{"compound": "Si(111) with a monolayer of H in on-top sites (one per top-layer Si)", "system": "recoil ejection of H from the surface, kick along the outward normal to the H atom, which has 1 H-Si bond to the surface and is outermost, 1.15 nm² cell at 0 K, one trajectory after a recoil of 3.642 eV", "method": "r²SCAN molecular dynamics", "atomic-sphere magnetic moment of the H at t = 2.16 fs [Bohr magnetons]": 0.00, "atomic-sphere magnetic moment of the H at t = 5.06 fs [Bohr magnetons]": 0.00, "atomic-sphere magnetic moment of the H at t = 9.53 fs [Bohr magnetons]": 0.32, "atomic-sphere magnetic moment of the H at t = 14.91 fs [Bohr magnetons]": 0.36}
{"compound": "rearranged form of amorphous SiO2 with OH", "system": "recoil ejection of H from the surface, kick along the outward normal to the H atom, which has 1 H-O bond to the surface and is outermost, 1.45 nm² cell at 0 K, one trajectory after a recoil of 7.065 eV", "method": "r²SCAN molecular dynamics", "remark": "a learned potential made the glass", "atomic-sphere magnetic moment of the H at t = 1.51 fs [Bohr magnetons]": 0.00, "atomic-sphere magnetic moment of the H at t = 3.28 fs [Bohr magnetons]": 0.00, "atomic-sphere magnetic moment of the H at t = 6.06 fs [Bohr magnetons]": 0.25, "atomic-sphere magnetic moment of the H at t = 11.09 fs [Bohr magnetons]": 0.35, "atomic-sphere magnetic moment of the H at t = 18.79 fs [Bohr magnetons]": 0.38}